{"formula": "β-Si₃N₄(0001) functionalized with NH₂ at 6.0/nm² and NH at 6.0/nm²", "case": "band of the symmetric N-H stretch of weakly hydrogen-bonded NH2 bonded to Si (4 modes per cell) at the reacting site before the step Ru(chd)(CO)3 → Ru(chd)(CO)2* + CO (chd = 1,3-cyclohexadiene), supercell cross-section 1.5 nm²", "xc": "r2SCAN+rVV10", "mean length of the bonds involved in the stretch [Å]": 1.011, "bond-projected interatomic force constant in Cartesian coordinates [eV/Å²]": 41.8, "H···N hydrogen bond distance [Å]": 2.24}
{"formula": "otherwise H-terminated Si(001)-2×1", "case": "band of the antisymmetric B-H stretch of BH2 bonded to two Si (one mode per cell) at the reacting site after the step BH3(g) → BH2* + H* (at neighbouring atoms of two dimers in one row (bare Si and bare Si)), supercell cross-section 2.4 nm²", "xc": "r2SCAN+rVV10", "remark": "the product may have lower forms", "mean length of the bonds involved in the stretch [Å]": 1.193, "bond-projected interatomic force constant in Cartesian coordinates [eV/Å²]": 22.1}